First-principles data

At the r2SCAN-D4//ωB97X-D3(BJ) level, gaseous IrO2I (name: iododioxoiridium) (remark: not checked against measurements) shows a VIE of 9.46 eV, an AIE of 9.42 eV and an adiabatic EA of 2.47 eV.

According to CCSD(T)//ωB97X-D3(BJ), gaseous MgCl(SMe) (name: chloro(methanethiolato)magnesium) (remark: not checked against measurements) has a VIE of 9.11 eV, an AIE of 8.85 eV, an EA_vert of 0.30 eV, an adiabatic EA of 0.99 eV and an anion VDE of 1.68 eV.

At the B2GP-PLYP-D3(BJ)//ωB97X-D3(BJ) level, gaseous ZrMeCl3 (name: trichloro(methyl)zirconium) (remark: not checked against measurements) shows a VIE of 10.48 eV, an AIE of 9.56 eV, an EA_vert of 0.55 eV, an adiabatic EA of 1.14 eV and an anion VDE of 1.75 eV.

According to CCSD(T)//ωB97X-D3(BJ), gaseous SiH3(NC4H8) (name: (pyrrolidino)silane) (remark: not checked against measurements) has a VIE of 8.50 eV and an AIE of 7.85 eV.

According to CCSD(T)//ωB97X-D3(BJ), gaseous BBr3 (name: boron tribromide) has a VIE of 10.61 eV and an AIE of 10.46 eV.

According to CCSD(T)//ωB97X-D3(BJ), gaseous Rh(C2H4) (name: (ethylene)rhodium) (remark: not checked against measurements) has a VIE of 7.29 eV, an AIE of 7.19 eV, an EA_vert of 0.51 eV, an adiabatic EA of 0.55 eV and an anion VDE of 0.54 eV.

According to CCSD(T)//ωB97X-D3(BJ), gaseous AsH2(NHtBu) (name: (tert-butylamino)arsine) (remark: not checked against measurements) has a VIE of 8.80 eV.

According to PBE0-D3(BJ)//ωB97X-D3(BJ), gaseous Zr(OEt)2 (name: diethoxozirconium) (remark: not checked against measurements; a ground state's spin is unsure) has a VIE of 5.76 eV, an AIE of 5.56 eV, an EA_vert of 0.28 eV and an adiabatic EA of 0.55 eV.

According to B2GP-PLYP-D3(BJ)//ωB97X-D3(BJ), gaseous RuCl2 (name: ruthenium dichloride) (remark: not checked against measurements) has a VIE of 9.98 eV, an AIE of 9.64 eV, an EA_vert of 2.61 eV, an adiabatic EA of 2.67 eV and an anion VDE of 2.74 eV.

According to B2GP-PLYP-D3(BJ)//ωB97X-D3(BJ), gaseous NbO(OH) (name: hydroxooxoniobium) (remark: not checked against measurements) has a VIE of 7.32 eV, an AIE of 7.21 eV and an EA_vert of 0.83 eV.

According to r2SCAN-D4//ωB97X-D3(BJ), gaseous ZrMe3 (name: trimethylzirconium) (remark: not checked against measurements) has a VIE of 6.48 eV, an AIE of 6.27 eV, an EA_vert of 0.25 eV, an adiabatic EA of 0.35 eV and an anion VDE of 0.36 eV.

According to CCSD(T)//ωB97X-D3(BJ), gaseous Ga(NH2)2 (name: diamidogallium) (remark: not checked against measurements) has a VIE of 7.84 eV, an AIE of 6.64 eV, an EA_vert of 1.08 eV, an adiabatic EA of 1.50 eV and an anion VDE of 1.86 eV.

According to ωB97M-V//ωB97X-D3(BJ), gaseous GaCpMe2 (name: (cyclopentadienyl)dimethylgallium) (remark: not checked against measurements) has a VIE of 8.31 eV, an AIE of 7.71 eV, an EA_ad (rearranged anion structure) of 0.11 eV and a vertical detachment energy of the rearranged anion of 1.19 eV.

According to B2GP-PLYP-D3(BJ)//ωB97X-D3(BJ), gaseous YHCl2 (name: dichlorohydridoyttrium) (remark: not checked against measurements) has a VIE of 10.08 eV, an AIE of 9.29 eV, an EA_vert of 1.13 eV, an adiabatic EA of 1.28 eV and an anion VDE of 1.43 eV.

According to ωB97M-V//ωB97X-D3(BJ), gaseous BEt2Cl (name: chlorodiethylborane) has a VIE of 10.31 eV and an AIE of 9.67 eV.

According to B2GP-PLYP-D3(BJ)//ωB97X-D3(BJ), gaseous WO2H (name: hydridodioxotungsten) (remark: not checked against measurements) has a VIE of 9.23 eV, an AIE of 8.77 eV and an EA_vert of 1.67 eV.